First-principles data

When CoMoB in Pnma (r²SCAN meta-GGA geometry, axes labelled c, a, b from longest to shortest) is calculated with r2SCAN meta-GGA, the Sharvin conductance per unit area through the (001) plane is 0.185 ×10¹⁵ S/m², the Sharvin conductance per unit area through the (100) plane is 0.191 ×10¹⁵ S/m², the Sharvin conductance per unit area through the (010) plane is 0.256 ×10¹⁵ S/m², the Sharvin conductance per unit area through the (110) plane is 0.241 ×10¹⁵ S/m², the Sharvin conductance per unit area through the (101) plane is 0.192 ×10¹⁵ S/m² and the Sharvin conductance per unit area through the (011) plane is 0.251 ×10¹⁵ S/m².
When YZnGa in P63/mmc (r2SCAN structure) is calculated with r2SCAN meta-GGA, the Sharvin conductance per unit area through the (0001) plane is 0.255 ×10¹⁵ S/m², the Sharvin conductance per unit area through the (10-10) plane is 0.381 ×10¹⁵ S/m², the Sharvin conductance per unit area through the (11-20) plane is 0.393 ×10¹⁵ S/m² and the Sharvin conductance per unit area through the (10-11) plane is 0.387 ×10¹⁵ S/m².
When Sn2Cu2La in P4/nmm (after r2SCAN structural relaxation) is calculated with r2SCAN meta-GGA, the Sharvin conductance per unit area through the (001) plane is 0.329 ×10¹⁵ S/m², the Sharvin conductance per unit area through the (100) plane is 0.479 ×10¹⁵ S/m², the Sharvin conductance per unit area through the (110) plane is 0.461 ×10¹⁵ S/m², the Sharvin conductance per unit area through the (101) plane is 0.467 ×10¹⁵ S/m² and the Sharvin conductance per unit area through the (111) plane is 0.455 ×10¹⁵ S/m².
When Pt2Ca in P63/mmc (after r2SCAN structural relaxation) is calculated with DFT (PBEsol), the Sharvin conductance per unit area through the (0001) plane is 0.341 ×10¹⁵ S/m², the Sharvin conductance per unit area through the (10-10) plane is 0.368 ×10¹⁵ S/m², the Sharvin conductance per unit area through the (11-20) plane is 0.385 ×10¹⁵ S/m² and the Sharvin conductance per unit area through the (10-11) plane is 0.377 ×10¹⁵ S/m².
When In4IrBa in Pmma (relaxed using the r2SCAN functional, b the shortest axis and a the longest) is calculated with r2SCAN meta-GGA, the Sharvin conductance per unit area through the (001) plane is 0.196 ×10¹⁵ S/m², the Sharvin conductance per unit area through the (100) plane is 0.236 ×10¹⁵ S/m², the Sharvin conductance per unit area through the (010) plane is 0.310 ×10¹⁵ S/m², the Sharvin conductance per unit area through the (110) plane is 0.304 ×10¹⁵ S/m², the Sharvin conductance per unit area through the (101) plane is 0.230 ×10¹⁵ S/m² and the Sharvin conductance per unit area through the (011) plane is 0.298 ×10¹⁵ S/m².
We ran LAK on LuPd2Si in Pnma (r2SCAN structure, axes c < b < a) and found that its Sharvin conductance per unit area through the (001) plane is 0.193 ×10¹⁵ S/m², its Sharvin conductance per unit area through the (100) plane is 0.227 ×10¹⁵ S/m², its Sharvin conductance per unit area through the (010) plane is 0.365 ×10¹⁵ S/m², its Sharvin conductance per unit area through the (110) plane is 0.293 ×10¹⁵ S/m², its Sharvin conductance per unit area through the (101) plane is 0.214 ×10¹⁵ S/m² and its Sharvin conductance per unit area through the (011) plane is 0.265 ×10¹⁵ S/m².
When Au2LaSi2 in I4/mmm (after r2SCAN structural relaxation) is calculated with r2SCAN with spin–orbit coupling, the Sharvin conductance per unit area through the (001) plane is 0.427 ×10¹⁵ S/m², the Sharvin conductance per unit area through the (100) plane is 0.419 ×10¹⁵ S/m², the Sharvin conductance per unit area through the (110) plane is 0.410 ×10¹⁵ S/m², the Sharvin conductance per unit area through the (101) plane is 0.425 ×10¹⁵ S/m² and the Sharvin conductance per unit area through the (111) plane is 0.417 ×10¹⁵ S/m².
We ran r2SCAN meta-GGA on Ni2Si in Pnma (remark: not checked against measurements) and found that its Sharvin conductance per unit area through the (001) plane is 0.601 ×10¹⁵ S/m², its Sharvin conductance per unit area through the (100) plane is 0.677 ×10¹⁵ S/m², its Sharvin conductance per unit area through the (010) plane is 0.643 ×10¹⁵ S/m², its Sharvin conductance per unit area through the (110) plane is 0.671 ×10¹⁵ S/m², its Sharvin conductance per unit area through the (101) plane is 0.675 ×10¹⁵ S/m² and its Sharvin conductance per unit area through the (011) plane is 0.636 ×10¹⁵ S/m².
When Sn5Rh3Y2 in Cmc21 (r²SCAN meta-GGA geometry, axes labelled b, c, a from longest to shortest) is calculated with HSE06 hybrid DFT, the Sharvin conductance per unit area through the (001) plane is 0.223 ×10¹⁵ S/m², the Sharvin conductance per unit area through the (100) plane is 0.529 ×10¹⁵ S/m², the Sharvin conductance per unit area through the (010) plane is 0.126 ×10¹⁵ S/m², the Sharvin conductance per unit area through the (110) plane is 0.522 ×10¹⁵ S/m², the Sharvin conductance per unit area through the (101) plane is 0.477 ×10¹⁵ S/m² and the Sharvin conductance per unit area through the (011) plane is 0.220 ×10¹⁵ S/m².
We ran r2SCAN meta-GGA on La3B2N4 in Immm (relaxed using the r2SCAN functional, a the shortest axis and c the longest) and found that its Sharvin conductance per unit area through the (111) plane is 0.190 ×10¹⁵ S/m².
We ran DFT (PBEsol) on Rh3LuB2 in P6/mmm (after r2SCAN structural relaxation) and found that its Sharvin conductance per unit area through the (0001) plane is 0.978 ×10¹⁵ S/m², its Sharvin conductance per unit area through the (10-10) plane is 0.317 ×10¹⁵ S/m², its Sharvin conductance per unit area through the (11-20) plane is 0.321 ×10¹⁵ S/m² and its Sharvin conductance per unit area through the (10-11) plane is 0.834 ×10¹⁵ S/m².
When CrSi2-type Sn2Hf (after r2SCAN structural relaxation) is calculated with HSE06 hybrid DFT, the Sharvin conductance per unit area through the (0001) plane is 0.408 ×10¹⁵ S/m², the Sharvin conductance per unit area through the (10-10) plane is 0.480 ×10¹⁵ S/m², the Sharvin conductance per unit area through the (11-20) plane is 0.483 ×10¹⁵ S/m² and the Sharvin conductance per unit area through the (10-11) plane is 0.463 ×10¹⁵ S/m².
We ran r2SCAN with spin–orbit coupling on antiperovskite SnSc3C (after r2SCAN structural relaxation) and found that its Sharvin conductance per unit area through the (001) plane is 0.408 ×10¹⁵ S/m², its Sharvin conductance per unit area through the (110) plane is 0.363 ×10¹⁵ S/m² and its Sharvin conductance per unit area through the (111) plane is 0.364 ×10¹⁵ S/m².
We ran LAK on PbSr2Ge2 in Cmmm (r²SCAN meta-GGA geometry, axes labelled b, c, a from longest to shortest) and found that its Sharvin conductance per unit area through the (111) plane is 0.357 ×10¹⁵ S/m².
We ran r2SCAN meta-GGA on L12 MgAg3 in Pm-3m (r2SCAN structure) and found that its Sharvin conductance per unit area through the (001) plane is 0.834 ×10¹⁵ S/m², its Sharvin conductance per unit area through the (110) plane is 0.899 ×10¹⁵ S/m² and its Sharvin conductance per unit area through the (111) plane is 0.880 ×10¹⁵ S/m².
When PtLa in Cmcm is calculated with LAK (remark: not checked against measurements), the Sharvin conductance per unit area through the (001) plane is 0.794 ×10¹⁵ S/m², the Sharvin conductance per unit area through the (100) plane is 0.631 ×10¹⁵ S/m², the Sharvin conductance per unit area through the (010) plane is 0.548 ×10¹⁵ S/m², the Sharvin conductance per unit area through the (110) plane is 0.641 ×10¹⁵ S/m², the Sharvin conductance per unit area through the (101) plane is 0.746 ×10¹⁵ S/m² and the Sharvin conductance per unit area through the (011) plane is 0.760 ×10¹⁵ S/m².